First-principles data

According to the study of adsorption in HSE06 (starting from r²SCAN's structures), a (0 0 1) slab of tetragonal Ca$_3$Al$_2$O$_6$ (calcium aluminum oxide) in I4/mmm (slab: large) (remark: at this coverage) has an adsorption energy of F by HSE06 of 1.377 eV.

At the the study of adsorption in HSE06 (starting from r²SCAN's structures) level, the (100) surface of rock-salt BaO in Fm-3m shows an adsorption energy of F by HSE06 of 0.62 eV.

At the the study of adsorption in HSE06 (starting from r²SCAN's structures) level, the (001) surface of BaCdO2 in Pnma shows an adsorption energy of F by HSE06 of 0.514 eV.

According to the study of adsorption in HSE06 (starting from r²SCAN's structures), tetragonal BaO$_2$(1 1 0) in I4/mmm has an adsorption energy of F by HSE06 of 0.547 eV.